- c-Si, pair made of a Ni interstitial defect and a substitutional Zn atom, ground-state structure at each charge state q: DFT (r2SCAN) (remark: the spin is unsure) relaxation volume in charge state 0 3.7 Å³, biaxial strain coefficient of the formation energy, (001) plane, tensile strain positive, charge state q = 0 -28 meV/%, dE_f/dε for uniaxial stress ∥ [110] (ε > 0 in tension, q = 0, min. over orientations) -46 meV/%, highest slope of formation energy vs. tensile strain among defect orientations, uniaxial stress along [110], charge 0 20 meV/%
- wurtzite GaN, pair made of a Mn atom occupying a Ga lattice site and a F atom occupying a N lattice site, charge +1, spin 5/2, about Cs symmetry, nucleus: N with 3 Ga at 1.90 to 1.92 Å and 1 Mn at 2.03 Å, 2.03 Å from the atom with the most spin: hybrid DFT (HSE06) PAW-sphere p spin population of the atom 0.013 electrons
- gaseous VO(OEt)3, name: triethoxooxovanadium: ωB97M-V without VV10//ωB97X-D3(BJ) (remark: not checked against measurements) mean static electronic polarizability volume α′ 19.3 Å³
- TiC (Fm-3m), Sn on Ti's site: optB86b-vdW on r²SCAN geometries (remark: not checked against measurements) heat of solution of tin (references: bulk Sn and bulk Ti) 6.62 eV
- HfO2 (Pca21), Al on Hf's site next to N on O's site, charge +3, spin 1/2, on the O site with 3 Hf at a mean 2.10 Å, about C1 symmetry, nucleus: Hf with 7 O at 2.09 to 2.25 Å, 3.17 Å from the atom with the most spin: DD-PBE0 on HSE06 geometries (remark: the electron may be partly the host's own) net spin within the atom's Voronoi cell 0.005 electrons
- hydrogen-terminated Ge(111) surface, reaction GaCl3(g) + H* → GaCl2* + HCl(g) (exchange with a surface group; the two bonds swap partners) at a surface Ge atom, 1.25 nm² surface cell: RPBE//r²SCAN+rVV10 (remark: not checked against measurements) precursor-state adsorption energy before reaction (negative = bound) 0.00 eV, reaction energy ΔE, separated reactants → separated products 0.29 eV, reaction energy from separated reactants to adsorbed products, before desorption 0.40 eV, desorption energy of the gaseous product -0.11 eV
- interstitial H near the interface of SiO2 on GaN(1-100), 4.6 Å into the amorphous SiO2 from interface 1, bonded to 1 O at charge +1, bonded to 1 Si at charge -1: DFT (r2SCAN) (remark: one site in one model; shallow levels aren't counted; its depth differs with its charge) stable charge state q for EF anywhere in the GaN band gap 1 e
- Cl diffusion along the Σ5 (310)[001] symmetric tilt grain boundary in fcc Cu: DFT (r2SCAN) (remark: this method missed its lab check) Cl–V pair migration energy along [001] (Cu sites) 1.09 eV, Cl–V pair migration energy along [1-30] (Cu sites) 1.35 eV, Em(Cl_i) along [001], interstitial or interstitialcy 0.61 eV, Em(Cl_i) along [1-30], interstitial or interstitialcy 1.05 eV